Simulation summary

monoclinic K2GeBr4 (C2/m) by r2SCAN -> calculated minimum direct band gap 2.856 eV